First-principles data

Cr at the Cu Σ11 (113) symmetric tilt GB with [1-10] tilt axis (fcc) (Cu-site substitution at the site of greatest compression, GB area per solute 0.85 nm²) was studied in r2SCAN (remark: this method missed its lab check), where its solute segregation energy, referenced to a substitutional site in bulk Cu (negative values favour segregation) equals 0.05 eV.
the Cu(111)/Si-terminated 3C-SiC(111) coincidence interface containing Au (one impurity atom per 0.72 nm², near-coincidence match of 13:9 surface cells, in-plane rotation 13.9°, misfit accommodated by straining SiC -1.4% and -1.4%) was studied in PBEsol (remark: not checked against measurements; an idealized interface, with no sites tried inside the SiC), where its lowest segregation energy, referenced to a substitutional site in bulk Cu (negative values favour segregation) equals -0.33 eV.